First-principles data

Q: What does r2SCAN ΔSCF on r2SCAN+rVV10 geometries give for a C atom (in a molecule with no bond to the surface; bonded to 2 H and 2 C; 0.4 Å above the adsorbate-free surface's top heavy atom; one of 3 alike) of intact adsorbed HexSH on amorphous SiO2 with 4.1 OH groups/nm² (coverage 0.69 per nm²) (remark: its lab check passed, but had no case like this; one small patch, and a learned potential made the glass; the surface is metastable, as it has a lower form)?
A: The C 1s core-level binding energy (CLBE, from the surface's pre-adsorption vacuum level, aligned to one measured peak) is 289.60 eV.